At the r2SCAN level, an In atom (bonded to 6 O; to 5 O without the defect; 2.79 Å from the defect) at interstitial H (charge -1; as a hydroxyl; nearest metals Zn at 2.4 Å, Ga at 2.5 Å, In at 2.5 Å, In at 2.8 Å and Ga at 3.2 Å) in amorphous InGaZnO4 of low density (5.53 g/cm³) (remark: such values missed their lab check, which had only other elements; a learned potential made the glass; metals trap two of the electrons, and in HSE06 such forms are almost never as stable as charge +1; includes a lasting rearrangement of the glass) shows a ¹¹⁵In NMR quadrupolar coupling parameter C_Q of -279 MHz and a quadrupolar asymmetry parameter η_Q of 0.48.